Calculated properties

bare Ir(111) slab, C atom (in C6H18N3Ti; bonded to 3 H and N; one of 6 alike) of the adsorbed product of the step Ti(NMe2)4 → Ti(NMe2)3* + NMe2*, at a coverage of 0.98/nm²; RPBE ΔSCF on r²SCAN+rVV10 geometries (remark: its lab check passed, but had no case like this; the product may have lower forms); binding energy of the C 1s photoemission line (zero at the Fermi level, calibrated using one measured line) 285.27 eV
hydroxylated (101) face of α-cristobalite SiO2 with 4.9 OH nm⁻² present as single silanols, band of the antisymmetric C-H stretch of CH3 bonded to O (6 modes per cell) at the reacting site before the step O-Hf(OMe)3* + H2O → O-Hf(OH)(OMe)2* + MeOH (earlier: Hf(OMe)4 monomer binds at O-H and loses OMe as MeOH), simulation cell of 1.6 nm²; r²SCAN+rVV10; mean internuclear distance r of the bonds taking part in the stretch 1.095 Å; bond-projected interatomic force constant in Cartesian coordinates 29.2 eV/Å²
indium zinc oxide (amorphous, 1 In per 5 Zn), O atom (neighbours Zn at 1.96 Å (which has 4 O), Zn at 1.99 Å (4 O), Zn at 2.00 Å (4 O), In at 2.12 Å (5 O)), quenched structure 5, no defects; HSE06 ΔSCF on r²SCAN geometries (remark: not checked against measurements; a learned potential made the glass); O 1s BE shift vs. mean O BE of the defect-free film 0.02 eV
Ge(100)-(2×1) with every dimer capped by one OH and one H, the OH groups aligned on one side of the row, N atom (in C8H24N4Ta; bonded to 2 C and Ta; one of 4 alike) of the adsorbed product of the step O-H* + Ta(NMe2)5 → O-Ta(NMe2)4* + HNMe2, at a coverage of 0.78/nm²; r²SCAN ΔSCF on r²SCAN+rVV10 geometries (remark: its lab check passed, but had no case like this; the product may have lower forms); N 1s binding energy (referenced to the vacuum level of the adsorbate-free surface, calibrated to one measured line) 402.50 eV
reactant complex of the gas-phase reaction Hf(MeCp)2(CH3)2 + Si(OH)2(OSiH3)2 → Hf(OSi(OH)(OSiH3)2)(MeCp)2(CH3) + CH4, singlet; second reactant: a molecular model of a geminal silanol; surface modeled: silica; ωB97X-D3(BJ); entropy minus the summed entropies of the isolated reactants, all at 1 bar and 298 K -194.2 J/(mol K); total Hirshfeld charge of the reactant 1 fragment 0.06 e
gaseous SbH2Me, name: dihydrido(methyl)antimony; G0W0@ωB97X-D3(BJ)//ωB97X-D3(BJ); binding energy of occupied level 1 counted down from the HOMO, degenerate levels counted once 9.3 eV
β-Si3N4(0001) with 6.0 NH2 and 6.0 NH per nm², band of the twist of NH2 bonded to Hf and Si (mixed with the rock of NH2 bonded to Hf and Si; one mode per cell) at the reacting site before the step N-Hf(NH2)(NEtMe)2* + NH3 → N-Hf(NH2)2(NEtMe)* + HNEtMe (earlier: Hf(NEtMe)4 binds at N-H and loses NEtMe as HNEtMe, then NH3 replaces the grafted group's NEtMe with NH2, releasing HNEtMe), 1.5 nm² cell; rev-vdW-DF2 (remark: not checked against measurements); surface-normal component of the infrared intensity per cell 0.0 km/mol
reaction Al(CH3)(Cp)* → Al(Cp)* + CH3* on Al-terminated D023-ZrAl3(110); rev-vdW-DF2 (remark: this method missed its lab check); intrinsic activation energy of the surface step, from the adsorbed reactant 0.04 eV
CuAl2 (copper dialuminide) (I4/mcm, #140), isolated 0.75 nm thick (101) slab, 12-atomic-layer slab, both surfaces Al-terminated, unrelaxed spacing of 0.34 Å to the subsurface Cu layer, T = 300 K, transport along [010]; r2SCAN meta-GGA (remark: not checked against measurements); ballistic conductance per unit width at E − EF = +0.2 eV 6.39 G₀/nm
h-BN (P63/mmc), Mg on B's site next to N on B's site, at the measured lattice, charge -1, atom: N with 3 N at 1.39 to 1.52 Å, part of the defect; PBEsol ΔSCF on r²SCAN geometries (remark: such values missed their lab check); ΔEB(N 1s) relative to the perfect crystal 2.07 eV
gallium zinc oxide (amorphous, 1 Ga per 1 Zn), O atom (bonded to 2 Ga and 2 Zn; 3.64 Å from the defect) at interstitial H (charge -1; as H on metal; nearest metals Zn at 1.6 Å, Zn at 1.8 Å, Ga at 2.9 Å, Zn at 3.2 Å and Zn at 3.3 Å); HSE06 on r²SCAN geometries (remark: such values missed their lab check; a learned potential made the glass; usually not the lowest form at this charge; the sign means little, as η is near 1); oxygen-17 quadrupolar coupling C_Q -2.64 MHz
Al3Sc (scandium trialuminide) (Pm-3m, #221), Si substituting for Sc at the (111) antiphase boundary, with a 1/2[1-10] translation across the fault, measured from the value at its bulk site; PBEsol on rescaled r²SCAN geometries (VASP) (remark: not checked against measurements; the reference site may not be converged); E_seg (1.2 Å from the fault midplane, coordinated by 11 Al + 1 Sc) -0.936 eV; relative energy of the site adjacent to 12 aluminum atoms at a distance of 3.5 Å from the middle of the fault -0.255 eV
decomposition of Rh(Me-amd)(CO)2* to Rh(CO)2* + Me-amd* on the (111) face of Rh, Me-amd: N,N'-dimethylacetamidinate; harmonic transition-state theory on optB88-vdW//rev-vdW-DF2 (remark: the same calculation in rev-vdW-DF2 missed its lab check on barriers; a ligand is bound by another atom than usual); 200 °C forward rate constant, log10(k/s⁻¹) 9.8; 300 °C forward rate constant, log10(k/s⁻¹) 10.2; 400 °C forward rate constant, log10(k/s⁻¹) 10.6; log10(k_rev/s⁻¹) at 300 °C, per site at unit coverages 9.3
zinc-blende indium(III) phosphide, nitrogen–sulfur defect pair (N_{P}–S_{P}), charge +1, Cs symmetry, atom: the defect's N, with 4 In as neighbours; r2SCAN meta-GGA; largest wavenumber from the one-atom partial Hessian (rest of the lattice frozen) 447 1/cm; second-highest vibrational wavenumber from the single-atom partial Hessian (all other atoms frozen) 424 1/cm; Einstein wavenumber along the softest principal axis (all other atoms fixed) 407 1/cm
Ge-site-doped SiGe (F-43m) with 3.7×10²⁰ V atoms per cm³ (1.56% of that sublattice), chemically ordered alloy, periodic neutral impurities, r2SCAN lattice of the undoped host, spin-orbit coupling neglected; LAK on r²SCAN geometries (remark: not checked against measurements); energy change from undoped to doped crystal for the lowest majority-spin sublevel of the conduction band minimum 0.025 eV; majority-spin spectral weight of the lowest CBM sublevel 77 %; change in energy on doping of the second-lowest component of the split majority-spin conduction band edge 0.151 eV; spectral weight of the second-lowest level into which the conduction band edge splits, majority spin 12 %
bixbyite yttria, oxygen–oxygen defect pair (O_{i}–O_{i}), charge state -1, total spin 1/2, approximate point group C1; DD-PBE0 on HSE06 geometries (remark: this charge is never the stable one); total oxygen spin population 1.00 electrons; total yttrium spin population 0.00 electrons
chlorinated rutile TiO2(110), with 2.6 terminal Cl and 2.6 bridging Cl per nm², surface O atom (bonded to H and 2 Ti; donating an H bond to Br; 1.2 Å below the adsorbate-free surface's top heavy atom) beside reacted HBr (split into Br (on Ti) and H (on O)), at a coverage of 0.87/nm²; HSE06 ΔSCF on r²SCAN+rVV10 geometries (remark: its lab check passed, but had no case like this; other products may be lower); O 1s binding energy (referenced to the vacuum level of the adsorbate-free surface, calibrated to one measured line) 537.78 eV; ΔBE(O 1s) vs. the substrate peak 1.11 eV
amorphous oxide with a metal composition of In:Ga:Zn = 2:1:3, O atom (bonded to 2 In and 2 Zn at 1.98 to 2.22 Å), quenched structure 7, no defects; r2SCAN meta-GGA (remark: such values missed their lab check; a learned potential made the glass); oxygen-17 quadrupolar coupling C_Q -2.86 MHz; EFG asymmetry parameter η 0.20
MgO (magnesia) (Fm-3m, #225), carbon incorporated on the oxygen sublattice, N↑ − N↓ equivalent to 1 μB at q = -1 and 0 μB at q = -2; r2SCAN meta-GGA (remark: such energies were too low in their lab check); vertical transition energy for radiative electron capture, initial charge state -1 0.34 eV; Franck-Condon photoionization energy for electron release from charge -2 2.58 eV; vertical transition energy for radiative hole capture, initial charge state -2 3.11 eV; vertical photoionization energy for hole emission from charge state -1 5.35 eV
the aqueous cleavage of the Si-N bond of Si(OH)3-NH2 (a cluster model of silicon nitride) by HF2⁻, 6 further explicit waters, etchant at 1 mol/L, associative path; r²SCAN-D4/SMD//B3LYP-D4 (remark: this method missed its lab check; ωB97M-V's Si-N barriers are far below those from measured etch rates); free energy of activation ΔG_act (25 °C, max. rise from reactants or any prior minimum) 26.6 kJ mol⁻¹; log10 of the per-bond transition state theory rate in s⁻¹ at 25 °C in 1 M etchant 8.1
4H-SiC(000-1) with every top-layer C atom bearing a single H, etch step (*Si)3CH + OH(g) → (*Si)3C• + H2O(g) (OH• taking H), cell area 0.98 nm²; r²SCAN+rVV10 (remark: on the hexagonally stacked one of this polytype's two terraces); zero-point vibrational energy correction to the overall reaction energy, separated reactants to separated products 0.05 eV
HBr* → Br* + H* step on HfSi(210) terminated by Si (axes b < c < a); harmonic transition-state theory on r²SCAN+rVV10//rev-vdW-DF2 (remark: the same calculation in rev-vdW-DF2 missed its lab check on barriers; the saddle is mainly another motion than the bond's breaking); 200 °C forward rate constant, log10(k/s⁻¹) 12.9; 300 °C forward rate constant, log10(k/s⁻¹) 12.9; 400 °C forward rate constant, log10(k/s⁻¹) 12.9; log10(k_rev/s⁻¹) at 300 °C, per site at unit coverages -0.1; log10 of the reactive sticking probability at 300 °C 0.0
second transition state in the aqueous oxidation of the Si-Si bond of SiF3-SiH3 (a cluster model of silicon) by peracetic acid with HF, 3 further explicit waters, etchant at 1 mol/L, its parts already together, multistep oxidation; at this point: Si-O forms, Si-Si breaks and O-O breaks; B3LYP-D4/C-PCM; Si-Si bond distance (bond to the leaving group) 2.420 Å; absolute value of the imaginary frequency 431 1/cm
amorphous oxide with a metal composition of In:Ga:Zn = 5:1:3, O atom (bonded to 3 In and 1 Zn; to 2 In and 1 Zn without the defect; 2.82 Å from the defect) at an O vacancy holding two H (charge +2; as one H on metal and a hydroxyl; the missing O was bonded to 2 In and 2 Zn; nearest metals In at 1.9 Å, Zn at 2.1 Å, Zn at 2.2 Å, In at 2.6 Å and Zn at 3.7 Å); r2SCAN meta-GGA (remark: such values missed their lab check; a learned potential made the glass; the sign means little, as η is near 1); oxygen-17 quadrupolar coupling C_Q 2.38 MHz; EFG asymmetry parameter η 0.90